{"formula": "Sc₅SiSeS₃", "sg": "Cm", "xc": "PET-MAD-S 1.6 (machine-learned potential)", "bulk modulus B [GPa]": 87}
{"formula": "Ti₄Mo₅", "sg": "I4/mmm", "xc": "PBEsol", "DOS within ~0.4 eV of E_F [states/eV per atom]": 1.123}
{"formula": "BaCdBiF", "case": "slab model of the (100) surface, approximately 9 Å thick, indexed in the ordered unit cell, with As on the outermost Bi sites", "xc": "AM05", "electron affinity (EA) [eV]": 1.58}
{"formula": "AgAl₃", "sg": "Pmmn", "case": "(010) facet, 8.0-Å-thick slab", "xc": "PBEsol", "surface formation energy [J/m^2]": 1.15}
{"formula": "Ti₂NbMn₃", "sg": "P4/mmm", "case": "neutral antisite Mn on the Ti sublattice, 24 atoms/cell", "xc": "r2SCAN", "remark": "doubtful", "mean radial shift ⟨Δr⟩ of the defect's first neighbours (negative if inward) [angstrom]": 0.006, "largest displacement magnitude among host-lattice atoms [angstrom]": 0.086}
{"formula": "Ag₉Ga₂Sn₁₆", "sg": "I4mm", "case": "pair in the middle configuration", "xc": "AM05", "remark": "doubtful: it includes the strain energy of another functional's geometry", "pair interaction energy E_int (negative values indicate attraction) [eV]": -0.200}
{"formula": "Zr₆InC", "sg": "R3̄", "xc": "r2SCAN", "DOS within ~0.4 eV of E_F [states/eV per atom]": 0.881}
{"formula": "TiRu₃Al₂", "sg": "P4/mmm", "case": "(101) facet, 11.4-Å-thick slab", "xc": "PBEsol", "surface formation energy [J/m^2]": 2.83}
{"formula": "LiOH", "sg": "P4/nmm", "xc": "B1WC", "calculated largest spacing between adjacent energy levels near the Fermi level [eV]": 5.910, "calculated electronic gap between occupied and empty levels [eV]": 5.910}
{"formula": "Sc₁₀Ge₄N₃", "sg": "I4/mmm", "case": "F on the N site (site 1 of 2), 1 out of 6", "xc": "r2SCAN", "DOS within ~0.4 eV of E_F [states/eV per atom]": 0.671}
{"formula": "ScAgSnS3", "sg": "Cmcm", "case": "(010) surface, 6.8 Å film", "xc": "PBEsol", "mean NN distance [angstrom]": 2.464, "distance between the top and bottom atomic planes of the slab [angstrom]": 4.906, "minimum atomic pair distance r_min [angstrom]": 2.342}
{"formula": "FeCo₂Pt", "sg": "I4̄m2", "case": "(100) facet, 7.2-Å-thick slab", "xc": "r2SCAN", "DOS within ~0.2 eV of E_F [states/eV per atom]": 0.574, "spin polarization near the Fermi level [%]": -58.38, "largest local magnetic moment (spin contribution) [μB]": 3.304}
{"formula": "CaV2O6", "sg": "C2/m", "case": "Ge substituting for O (site 3 of 3), 1 in 18", "xc": "r2SCANh", "calculated electronic gap between occupied and empty levels [eV]": 1.827, "net spin magnetisation per cell [μB]": 4}
{"formula": "PdAu₃", "sg": "P6₃/mmc", "case": "(101̄0) facet, 9.8-Å-thick slab", "xc": "optB86b-vdW", "DOS within ~0.2 eV of E_F [states/eV per atom]": 0.323}
{"formula": "WTi2SiC4", "sg": "Pm", "case": "neutral W vacancy (site 2 of 2), 32-atom cell", "xc": "HISS", "DOS within ~0.4 eV of E_F [states/eV per atom]": 0.202}
{"formula": "SnPtSSe3", "sg": "Cm", "xc": "rev-vdW-DF2", "mean atomic volume [Å³/atom]": 22.9}